DFT results

r2SCAN+rVV10 gives NiTaP₂ (P6₃/mmc) a V/N of 13.9 Å³ per atom.
LDA predicts that ZnMoSe4 (P2/c) has a D(E) averaged from about 0.4 eV below to about 0.4 eV above E_F of 0.504 states/eV per atom.
SOGGA predicts that ordered Mg₀.₅Cd₀.₅O (R3m) (2 GPa) (remark: doubtful) has an ε_s of 8.7.
r2SCAN predicts that YFe₂Ga₂C (P4/mmm) has a D(E) averaged from about 0.2 eV below to about 0.2 eV above E_F of 0.489 states/eV per atom.
PBEsol gives TiRuCu₄ (F4̄3m) (remark: without LO-TO splitting) a highest phonon wavenumber at q = 0 (without LO–TO splitting) of 405 1/cm.
As measured, Mg2GeO4 (spinel, Fd-3m) has an optical gap of 5.1 eV (film, spectroscopic ellipsometry). HSE06 gives magnesium orthogermanate (Imma) a theoretical lowest direct bandgap of 4.964 eV.
PBEsol gives MgGaAlSe3Te (P1) a formation energy per atom of -0.75 eV per atom.
PBEsol+D3(BJ) gives AgAlTeSe (Pm) a D(E) averaged from about 0.4 eV below to about 0.4 eV above E_F of 0.087 states/eV per atom.
PBEsol gives Hf₂Mo (Cmcm) (same cell size and shape as Ta₂Mo) a wavenumber of the lowest-lying optical phonon at the Brillouin zone centre (negative if imaginary) of 78.73 1/cm.
rVV10 gives Sr₂Mg₂PdPtSi₄ (C222) a V/N of 20.1 Å³ per atom.
PET-OMat-S (machine-learned potential) gives BeZnGe₂N₄ (I4̄) an elastic constant C44 of 155.1 GPa, a Hill-averaged Poisson ratio of 0.228, a polycrystalline P-wave velocity of 7.738 km/s, a polycrystalline transverse sound velocity of 4.591 km/s and an elastic Debye temperature θ_D of 690.6 K.
HSE06 gives Sr₂HfO₄ (Pbam) (+3% biaxial (001) strain at constant perpendicular cell length) a wavenumber of the lowest-lying optical phonon at the Brillouin zone centre (negative if imaginary) of 51.44 1/cm.
r2SCAN gives WCo₃In₂ (P4/mmm) (remark: without LO-TO splitting) a highest phonon wavenumber at q = 0 (without LO–TO splitting) of 234 1/cm.
MACE-MPA-0 (machine-learned potential) gives FeRhSi₂ (P4/mmm) a wavenumber of the lowest-lying optical phonon at the Brillouin zone centre (negative if imaginary) of 96.20 1/cm.
PBEsol gives InAl₂P₃ (I4̄m2) (+2% [001] uniaxial strain) a theoretical energy band gap of 1.38 eV.
HISS predicts that Sr₃NbSn₂O₉ (P3̄m1) (remark: doubtful: the run may have ended in a false, metastable or unconverged electronic or spin state) has a wavenumber of the lowest-lying optical phonon at the Brillouin zone centre (negative if imaginary) of -758.1 1/cm.